Relaxed structures from a DFT study of B on C's site next to Cl on C's site in SiC (P63mc); 4H polytype, on the C site with 4 Si at 1.88 to 1.90 Å and the C site with 4 Si at 1.89 Å

They can include metastable forms, forms that only their symmetry keeps from distorting, and reference structures, such as a clean host or a free molecule. Many lattices were held, and may come from another functional. Learned potentials proposed many of the starting structures, and made any amorphous part.

A supercell with the defect (1 B, 78 C, 1 Cl and 80 Si atoms, charge +2), relaxed in r2SCAN:
160
Lattice="-6.1558 10.6622 0 7.6948 -2.6655 -10.0772 -12.3116 -5.3311 0" pbc="T T T"
Si -0.017 -5.332 -10.059
Si -1.545 -2.669 -10.075
Si 7.685 -2.664 -10.076
Si 1.525 -2.625 -10.07
Si 4.635 -2.612 -10.073
Si -6.193 -0.048 -10.073
Si -3.086 -0.014 -10.059
Si 0.03 -0.031 -10.069
Si 3.086 0.003 -10.076
Si -7.756 2.657 -10.073
Si 1.596 2.656 -10.069
Si 0.016 5.341 -10.056
Si 3.073 5.328 -10.071
Si -4.963 2.467 -9.954
Si -1.221 2.487 -9.936
Si -3.074 5.694 -9.938
C -6.154 -5.325 -8.194
C -3.079 -5.331 -8.193
C -7.697 -2.674 -8.193
C -4.615 -2.663 -8.193
C -1.537 -2.663 -8.193
C 1.537 -2.658 -8.186
C 4.62 -2.649 -8.188
C -9.238 -0.002 -8.187
C -6.179 -0.028 -8.19
C -3.059 -0.026 -8.188
C 0.006 -0.002 -8.185
C 3.077 0 -8.19
C -10.786 2.665 -8.192
C -7.733 2.661 -8.19
B -4.607 2.673 -8.153
C -1.494 2.659 -8.154
C 1.557 2.663 -8.184
C 0.003 5.335 -8.183
C -6.172 5.361 -8.188
C -3.063 5.375 -8.155
Si -4.619 -6.22 -7.574
Si -3.076 -3.552 -7.574
Si -6.155 -3.549 -7.574
Si -0.012 -3.543 -7.554
Si -7.704 -0.903 -7.557
Si -4.621 -0.884 -7.568
Si -1.536 -0.901 -7.554
Si 1.543 -0.886 -7.551
Si 4.619 -0.876 -7.566
Si -9.253 1.776 -7.556
Si 3.091 1.772 -7.554
Si -7.696 4.438 -7.568
Si -0.002 7.118 -7.553
Si -3.055 1.739 -7.536
Si -6.201 1.752 -7.533
Si 0.048 1.761 -7.517
Si 1.546 4.442 -7.55
Si -4.641 4.484 -7.536
Si -1.52 4.455 -7.54
Si -3.073 7.159 -7.52
C -7.707 -6.223 -5.675
C -9.232 -3.555 -5.661
C -3.076 -3.551 -5.676
C -6.157 -3.55 -5.676
C -10.775 -0.889 -5.661
C -7.699 -0.891 -5.662
C -4.617 -0.869 -5.675
C -1.539 -0.89 -5.66
C 1.535 -0.889 -5.662
C -12.316 1.779 -5.662
C -9.24 1.777 -5.662
C -10.773 4.441 -5.677
C -7.68 4.435 -5.675
C -1.542 4.444 -5.66
C -6.159 7.112 -5.66
C -6.173 1.769 -5.638
C -3.057 1.771 -5.642
C 0.009 1.775 -5.644
C -4.615 4.465 -5.642
C -3.081 7.117 -5.648
Si -6.173 -5.339 -5.1
Si -4.617 -2.638 -5.103
Si -4.615 2.667 -5.056
Si -9.212 5.32 -5.103
Si -10.765 -2.662 -5.031
Si -7.698 -2.662 -5.046
Si -1.537 -2.663 -5.043
Si -12.311 0.001 -5.037
Si -9.236 -0.001 -5.04
Si -6.164 0.002 -5.039
Si -3.071 0.005 -5.037
Si -0.001 -0.004 -5.033
Si 3.07 0 -5.045
Si -10.773 2.662 -5.047
Si -7.699 2.66 -5.038
Si -1.534 2.665 -5.028
Si -6.15 5.336 -5.037
Si -3.08 5.335 -5.029
Si -4.623 8.001 -5.033
Si -1.54 7.997 -5.039
C -9.241 -5.336 -3.16
C -4.617 -2.644 -3.186
C -12.311 0.001 -3.152
C -9.234 0 -3.151
C -13.857 2.664 -3.157
C -10.772 2.666 -3.15
C -4.616 2.666 -3.158
C -12.329 5.322 -3.184
C -9.215 5.321 -3.186
C -10.77 -2.665 -3.147
C -7.694 -2.665 -3.15
C -6.155 -0.002 -3.148
C -3.079 -0.001 -3.147
C -0.003 -0.003 -3.148
C -7.696 2.668 -3.147
C -1.534 2.669 -3.145
C -6.157 5.33 -3.147
C -3.076 5.331 -3.147
C -7.697 7.995 -3.143
C -4.622 7.995 -3.147
Si -10.77 6.221 -2.919
Si -10.779 -4.442 -2.525
Si -7.72 -4.439 -2.545
Si -12.309 -1.775 -2.518
Si -9.237 -1.775 -2.519
Si -6.166 -1.768 -2.536
Si -3.067 -1.764 -2.535
Si -13.851 0.882 -2.523
Si -10.773 0.883 -2.521
Si -7.697 0.886 -2.528
Si -4.617 0.895 -2.526
Si -1.536 0.894 -2.523
Si -12.32 3.531 -2.543
Si -9.231 3.54 -2.536
Si -15.396 3.551 -2.523
Si -6.149 3.551 -2.526
Si -3.077 3.553 -2.523
Si -7.679 6.222 -2.534
Si -4.612 6.219 -2.522
Si -6.153 8.887 -2.516
C -12.332 3.513 -0.656
C -13.898 6.222 -0.657
Cl -10.757 6.228 -0.664
C -10.794 -4.44 -0.632
C -12.306 -1.772 -0.626
C -9.231 -1.778 -0.627
C -6.167 -1.762 -0.627
C -13.852 0.869 -0.631
C -10.77 0.892 -0.628
C -7.702 0.884 -0.631
C -4.618 0.892 -0.626
C -1.532 0.901 -0.63
C -15.399 3.549 -0.627
C -9.225 3.537 -0.627
C -6.151 3.551 -0.626
C -3.077 3.55 -0.628
C -7.665 6.222 -0.626
C -4.602 6.222 -0.628
C -9.217 8.909 -0.627
C -6.16 8.884 -0.623
Si -13.844 -2.654 -0.004
Si -10.776 -2.664 -0.002
Si -12.308 -0.002 -0.002
Si -3.073 5.319 -0.001
